Simulation summary

O1 Pb1, ultrathin sheet, biaxial strain ε_∥ = -0.5%
functional: GGA-PBE
lowest zone-center optical phonon frequency (negative if imaginary): 76.38 cm^-1

GeSi3 (R3m), +2% biaxial strain in the (0001) plane
functional: PET-OMat-S (machine-learned potential)
lowest zone-center optical phonon frequency (negative if imaginary): 97.52 cm^-1

Al6 Ta1 W1 (C2/m, #12)
functional: PET-MAD-S 1.6 (machine-learned potential)
lowest zone-center optical phonon frequency (negative if imaginary): 120.7 cm^-1

Cs5AgTe3 (P-62m)
functional: PET-OMat-S (machine-learned potential)
lowest zone-center optical phonon frequency (negative if imaginary): 16.75 cm^-1

Au1 In1 O2 (R-3m, #166)
functional: r2SCAN meta-GGA
lowest zone-center optical phonon frequency (negative if imaginary): 96.55 cm^-1

Cu1 Ru1 Se1 Te1 (R3m, #160)
functional: PET-OMat-S (machine-learned potential)
lowest zone-center optical phonon frequency (negative if imaginary): 61.12 cm^-1

Cd3 Hg3 Se8 Zn2 (Cmm2, #35), +1.6% (001) biaxial strain
functional: GGA-PBEsol
lowest zone-center optical phonon frequency (negative if imaginary): 22.84 cm^-1

delta-WN, -0.5% (11-20) biaxial strain
functional: GGA-PBE
lowest zone-center optical phonon frequency (negative if imaginary): 467.6 cm^-1

Hf2 N2 S1 (P-3m1, #164)
functional: PET-OMat-S+D3(BJ) (machine-learned potential)
lowest zone-center optical phonon frequency (negative if imaginary): 118.0 cm^-1

Cd1 Mg2 S6 Zn3 (P3m1, #156)
functional: MACE-MPA-0 (machine-learned potential)
lowest zone-center optical phonon frequency (negative if imaginary): 32.16 cm^-1

C4 Si1 Ti3 (P-43m, #215)
functional: SevenNet-l3i5 (machine-learned potential)
lowest zone-center optical phonon frequency (negative if imaginary): 183.2 cm^-1

C15 ScAl₂ (Fd-3m, #227), +3% (001) biaxial strain
functional: PET-OMat-S (machine-learned potential)
lowest zone-center optical phonon frequency (negative if imaginary): 146.3 cm^-1